Computed values

| compound | space group | system | method | result |
|---|---|---|---|---|
| LaCo2GeSi | I4mm | (100) surface, 6.0 Å film | DFT (PBE) | average nearest-neighbour interatomic distance 2.391 Å; film thickness measured between the outermost atomic centers 4.342 Å; smallest interatomic separation 2.167 Å |
| WMoSe4 | Pmma | sheet, 1 layer | PBE0@PBE | ionization potential 5.75 eV |